optB88-vdW run on Sn2GeSi (Cm, #8), neutral Sn vacancy (next to 3 Ge and 1 Sn), relative to the pure elements, supercell of 24 atoms (remark: doubtful: it includes the strain energy of another functional's geometry) finished: defect formation energy = 1.6 eV
TM run on VSn2Se6 (R-3), sheet, 1 layer (remark: not the ground state; doubtful) finished: vacuum work function = 5.8 eV
optB88-vdW run on LiAgAlGaS4 (I-4) finished: formation energy from the elements = -1.1 eV/atom
r2SCAN run on Ga3AlAs2Sb2 (0 1 0) surface (Cm, #8), 10.5 Å slab finished: specific surface energy = 0.6 J/m2
r2SCAN run on lead polonide (PbPo) (Fm-3m, #225), (1 1 0) slab, 11.6 Å slab finished: calculated smallest valence-to-conduction band gap at the same k-point = 0.343 eV
HSE06 run on Fe3Ir8, film with its surfaces parallel to the (100) planes, slab thickness ca. 8 Å, Miller indices {510} in the underlying cubic lattice, Pt substitution at the outermost Ir positions finished: calculated bandgap energy = 0.0 eV
PET-OMAD-S (machine-learned potential) run on Ga3AlP2As2 (Amm2), Si substituting for As, 1 in 8 finished: energy of substitution = 1.4 eV
r²SCAN50 run on RbK2Cu3As2 (R-3m), Sn substituting for As, 1 in 8 finished: total spin moment per cell = 1 Bohr magnetons, maximum local spin moment = 0.296 Bohr magnetons
PBEsol run on LaPdSn2 (1 0 0) surface (Cmcm, #63), 9.0 Å slab finished: average DOS within approximately ±0.2 eV of the Fermi level = 0.554 states/eV per atom
PET-OMat-S (machine-learned potential) run on Sr4MgIn3 (R-3m, #166) finished: formation energy from the elements = -0.4 eV/atom
BEEF-vdW run on La6CoZn2 (P-62m, #189), neutral La vacancy (14-fold site), 27-atom supercell finished: average DOS within approximately ±0.4 eV of the Fermi level = 1.279 states/eV per atom
r2SCAN run on aluminum arsenide (AlAs), Fe on the Al site, 1-in-27 replacement finished: energy of substitution = 2.0 eV
PBEsol run on lead(IV) sulfide (PbS2) (Pnnm, #58) finished: formation energy from the elements = -0.3 eV/atom
r²SCAN+D3(BJ) run on Sn2In3AuS8 (R3m, #160) finished: average DOS within approximately ±0.4 eV of the Fermi level = 0.089 states/eV per atom
PBEsol run on Ta3MoAs4P4 (Cm, #8), Pb on the Ta site (next to 5 As, 3 P and 3 Ta), 1-in-9 replacement finished: average DOS within approximately ±0.4 eV of the Fermi level = 0.356 states/eV per atom
r²SCAN+D3(BJ)-ATM run on Ir2PdSn4 (10-11) surface (R-3m, #166), 3.6 Å slab finished: vacuum work function = 4.3 eV